Simulation summary

O5 P1 W1 (P4/n, No. 85) | r2SCAN meta-GGA | density 6.13 g/cc | energy relative to competing phases 56 meV/atom | cohesive energy of the solid 5.90 eV/atom